First-principles data

Formula; Symmetry; Case; Method; Remark; Result
RhAl(001)/PbZr0.5Ti0.5O3(001)/RhAl(001) capacitor (P4mm film, Rh-terminated electrodes) under short-circuit boundary conditions; -; 17 cation planes thick, ending in PbO, ordered alloy, CsCl-type RhAl strained to fit the film, abrupt single-domain model, at the interface that the polarization points away from; r²SCAN+rVV10; "not checked against measurements; the electrode is strained by up to 5.2%"; "areal density of O(film)–Rh(electrode) contacts 6.3 per nm²; closest O(film)···Rh(electrode) contact 1.92 Å; average length of interfacial contacts between O atoms of the film and Rh atoms of the electrode 1.96 Å; areal density of Pb(film)–Rh(electrode) contacts 6.3 per nm²; closest Pb(film)···Rh(electrode) contact 2.64 Å; average length of interfacial contacts between Pb atoms of the film and Rh atoms of the electrode 2.64 Å"
Si3Ge (space group P-4m2) in which Zn replaces 2.08% of the Si atoms (7.5×10²⁰ cm⁻³); -; ordered alloy, periodic neutral dopants, site beside 2 Si and 2 Ge, undoped r2SCAN lattice, site symmetry mm2, no SOC; TASK on r²SCAN geometries; "not checked against measurements; another form is close in energy, and other methods may prefer it"; "energy shift upon doping of the lowest component of the split valence band maximum -0.777 eV; spectral weight in the lowest-energy level arising from valence band edge splitting 7 %; shift of the second-lowest VBM sublevel (doped − undoped) 0.232 eV; spectral weight (SW) of the second lowest of the levels split from the top of the valence band 44 %; ΔE on doping of the third-lowest level into which the VB edge splits 0.291 eV; spectral weight of the third-lowest split valence-band-edge level 42 %"
rock salt MgO; -; cobalt incorporated on the magnesium sublattice, total spin moment of 0 μB in the +1 charge state and 1 μB in the 0 charge state, with a metastable structure in the 0 charge state; HSE06 hybrid DFT; "the spin is unsure; a lower electronic state was found; such values missed their lab check"; "relaxation energy in charge state +1, from the equilibrium geometry of charge state 0 1.51 eV; Huang–Rhys S of the final charge state +1 after a vertical transition at the geometry of charge state 0 21; ħω_eff, charge state q = +1, along the +1/0 configuration coordinate 69 meV; relaxation energy in charge state 0, from the equilibrium geometry of charge state +1 1.65 eV; Huang–Rhys S of the final charge state 0 after a vertical transition at the geometry of charge state +1 22; ħω_eff, charge state q = 0, along the +1/0 configuration coordinate 70 meV"
bond scission in Ta(HI)(NH)I4* to give Ta(NH)I4* and HI* on the N-terminated ε-TaN(10-11) slab; -; -; rev-vdW-DF2; this method puts whole depositions too far uphill; reaction energy for separately adsorbed reactants and products -3.16 eV
Zn2SnO4 (P4122) with Zr on 25% of the Sn sites (3.1×10²¹ cm⁻³); -; periodic array of neutral dopants, at the undoped r2SCAN lattice; r2SCAN meta-GGA; not checked against measurements; "average relative lattice constant change expected on relaxing the supercell 0.174 %; c-axis strain εc for an unconstrained cell 0.037 %; strain normal to the c axis if the cell were allowed to relax 0.243 %; linear lattice dilation per unit dopant density 0.57 Å^3; calculated energy gap change attributable purely to doping-induced lattice strain -0.017 eV"
cubic TiC; Fm-3m, cubic; vacancy-mediated iron diffusion, substituting for Ti, as a complex with a vacant Ti site; RPBE on r²SCAN geometries; "the same calculation in r2SCAN missed its lab check; an upper bound; a lower path may be missing"; Q at fixed vacancy concentration 5.05 eV
OSG network (SiCOH) of composition Si30C10O55H30 with a third as many CH3 groups as silicon atoms; -; reaction Si-CH3 + HBr → Si-Br + CH4 of one molecule with one Si-CH3 bond, one representative site, d(Si–C) = 1.83 Å, attacked Si bound to 3 O + 1 C, leaving C to 3 H + 1 Si, ∠Si–C–X = 110°, 110°, 112°; transition-state theory on r²SCAN+rVV10; "not checked against measurements; the glass is a bond-switching model; no tunnelling or back reaction"; "decadic logarithm of the kinetic prefactor in s⁻¹ with the zero-point vibrational term at 25 °C 13.0; decadic logarithm of the rate coefficient in s⁻¹ for a molecule in the site neighbouring the bond at 400 °C 0.9; log10 of the number of reactions per bond per second at 400 °C when equilibrated with the gas at 1 bar -7.5; decadic logarithm of the kinetic prefactor in s⁻¹ with the zero-point vibrational term at 400 °C 12.8; decadic logarithm of the rate coefficient in s⁻¹ for a molecule in the site neighbouring the bond at 900 °C 5.9; log10 of the number of reactions per bond per second at 900 °C when equilibrated with the gas at 1 bar -1.9"
cubic Ni; Fm-3m, cubic; B trapped at a vacancy, ferromagnetic state, B–Ni coordination number 8; PBEsol on rescaled RPBE geometries; not checked against measurements; "Eb of interstitial B to the vacancy (no ZPE, Eb > 0 for attraction) 1.19 eV; B–vacancy binding energy (relative to interstitial B, positive for attraction, including RPBE zero-point energy) 1.26 eV"
the aqueous cleavage of the Si-O bond of Si(OH)F2-OSiH3 (a cluster model of SiO2) by HF; -; no further explicit waters, etchant at 1 mol/L, associative path; ωB97M-V/SMD//B3LYP-D4; this method missed its lab check; "contribution of the gas-phase electronic energy to Δ‡G at T = 25 °C 74.6 kJ/mol; implicit-solvent correction to the activation free energy at 25 °C -15.6 kJ/mol; zero-point correction to the Gibbs free energy barrier at 25 °C 3.3 kJ/mol; thermal enthalpy contribution to ΔG‡ at 25 °C -3.9 kJ/mol; −TΔ‡S (25 °C) 36.5 kJ/mol"
amorphous In-Zn oxide (In:Zn = 1:2); -; "In atom (bonded to 6 O; 2.72 Å from the defect) at interstitial H (charge +1; as a hydroxyl; nearest metals Zn at 2.3 Å, Zn at 2.4 Å, In at 2.5 Å, Zn at 2.5 Å and Zn at 2.6 Å)"; r2SCAN meta-GGA; "such values missed their lab check, which had only other elements; a learned potential made the glass"; "indium-115 quadrupolar coupling C_Q -92 MHz; η (EFG) 0.27"
beta-Si3N4; -; hafnium–oxygen complex (Hf_Si–O_i), total spin moment of 1 μB in the -1 charge state and 0 μB in the -2 charge state, with a metastable structure in the -1 charge state; r2SCAN meta-GGA; "one charge is never the lowest (negative U); such energies were too low in their lab check"; "vertical transition energy for radiative electron capture, initial charge state -1 2.79 eV; E_opt (vertical), hole photoionization to the valence band from charge -1 2.20 eV"
elementary step CHCHCCHCHCHCCH* + * → CHCCHCHCHCCH* + CH* on Rh(100); -; -; r²SCAN+rVV10//rev-vdW-DF2; the same calculation in rev-vdW-DF2 missed its lab check; activation energy (Ea) relative to the adsorbed reactant state 1.18 eV